First-principles data

| Formula | System | Method | Remark | Thermochemical onset at 0 K [eV] |
|---|---|---|---|---|
| EI fragmentation AlBr + e⁻ → Br⁺ + Al + 2e⁻ in the gas phase | - | CCSD(T)//ωB97X-D3(BJ) | not checked against measurements | 16.14 |
| gas-phase dissociative electron attachment e⁻ + SiCl3(StBu) → SiCl2(StBu) + Cl⁻ | - | ωB97M-V//ωB97X-D3(BJ) | not checked against measurements | 1.10 |
| gas-phase dissociative electron attachment e⁻ + Al(MeCp)Me2 → Al(MeCp)Me⁻ (rearranged) + CH3 | - | B2GP-PLYP-D3(BJ)//ωB97X-D3(BJ) | not checked against measurements | 2.19 |
| gas-phase dissociative ionization e⁻ + TiCpF3 → TiCpF2 + F⁺ + 2 e⁻ | - | r2SCAN-D4//ωB97X-D3(BJ) | not checked against measurements | 23.14 |
| CF₃CFCH⁻ formation from gas-phase CF₃CF=CH₂ by electron attachment with loss of a neutral hydrogen atom | parent molecule: 2,3,3,3-tetrafluoropropene | PBE0-D3(BJ)//ωB97X-D3(BJ) | not checked against measurements | 2.66 |
| the gas-phase dissociative electron attachment e⁻ + In(NCO) → In⁻ + NCO | - | PBE0-D3(BJ)//ωB97X-D3(BJ) | not checked against measurements; an atom's spin-orbit lowering may be too small | 3.75 |
| gas-phase dissociative ionization e⁻ + Hdmamp → CH2NMe2⁺ + (CH3)2COH + 2 e⁻ | parent molecule: 1-dimethylamino-2-methyl-2-propanol | PBE0-D3(BJ)//ωB97X-D3(BJ) | - | 8.62 |
| TaF₅⁺ + AsH₃ + 2e⁻ channel in electron ionization of gas-phase TaF₅(AsH₃) | - | B2GP-PLYP-D3(BJ)//ωB97X-D3(BJ) | not checked against measurements | 13.96 |
| gas-phase DEA reaction OsCl₃ + e⁻ → OsCl₂ + Cl⁻ | - | ωB97M-V//ωB97X-D3(BJ) | not checked against measurements | -0.64 |
| the gas-phase dissociative electron attachment e⁻ + SiF2(OSiMe3) → SiF(OSiMe3)⁻ + F | - | PBE0-D3(BJ)//ωB97X-D3(BJ) | not checked against measurements | 4.39 |
| gas-phase dissociative ionization e⁻ + c-C4F6 → C4F5 (SMILES F[C]1C(F)=C(F)C1(F)F) + F⁺ + 2 e⁻ | parent molecule: hexafluorocyclobutene | ωB97M-V//ωB97X-D3(BJ) | - | 22.44 |
| NF₂⁻ formation by electron attachment to gas-phase NF₂Cl with loss of a neutral chlorine atom | - | B2GP-PLYP-D3(BJ)//ωB97X-D3(BJ) | not checked against measurements | 0.29 |
| the gas-phase dissociative electron attachment e⁻ + WF5(OEt) → WF4(OEt)⁻ + F | - | B2GP-PLYP-D3(BJ)//ωB97X-D3(BJ) | not checked against measurements | 3.41 |
| the gas-phase dissociative electron attachment e⁻ + GaMe2(OMe) → GaMe2⁻ + OCH3 | - | r2SCAN-D4//ωB97X-D3(BJ) | not checked against measurements | 2.97 |
| the gas-phase dissociative electron attachment e⁻ + GeMe3(OiPr) → GeMe3⁻ + OiPr | - | B2GP-PLYP-D3(BJ)//ωB97X-D3(BJ) | not checked against measurements | 2.99 |
| gas-phase reaction e + BH₃(OH₂) → BH₂(OH₂) + H⁺ + 2e | - | PBE0-D3(BJ)//ωB97X-D3(BJ) | not checked against measurements | 17.84 |
| the gas-phase dissociative electron attachment e⁻ + SeF6 → SeF5⁻ + F | - | ωB97M-V//ωB97X-D3(BJ) | not checked against measurements; unsure, as CCSD(T) disagrees | -1.58 |
| the gas-phase ion-pair formation e⁻ + Nb(NtBu)H3 → Nb(NtBu)H2⁺ (rearranged) + H⁻ + e⁻ | - | PBE0-D3(BJ)//ωB97X-D3(BJ) | not checked against measurements; a ground state's spin is unsure | 9.16 |
| dissociative electron attachment to gas-phase Mg(SiH₃)Cl forming SiH₃⁻ and MgCl | - | CCSD(T)//ωB97X-D3(BJ) | not checked against measurements | 1.18 |
| ion-pair process e⁻ + GeF₃(NH₂) → [GeF₃]⁻ + [NH₂]⁺ + e⁻ (gas phase) | - | PBE0-D3(BJ)//ωB97X-D3(BJ) | not checked against measurements | 11.17 |
| gas-phase dissociative ionization e⁻ + ZnCl(NEt2) → Zn(NEt2) + Cl⁺ + 2 e⁻ | - | B2GP-PLYP-D3(BJ)//ωB97X-D3(BJ) | not checked against measurements | 17.49 |
| gas-phase dissociative electron attachment e⁻ + BH2(NHMe) → BH(NHMe) + H⁻ | - | B2GP-PLYP-D3(BJ)//ωB97X-D3(BJ) | not checked against measurements | 3.94 |
| gas-phase dissociative ionization e⁻ + HfCp2Cl2 → HfCp2Cl + Cl⁺ + 2 e⁻ | - | B2GP-PLYP-D3(BJ)//ωB97X-D3(BJ) | not checked against measurements | 17.60 |
| the gas-phase dissociative ionization e⁻ + InH2Br → InHBr + H⁺ + 2 e⁻ | - | r2SCAN-D4//ωB97X-D3(BJ) | not checked against measurements | 16.38 |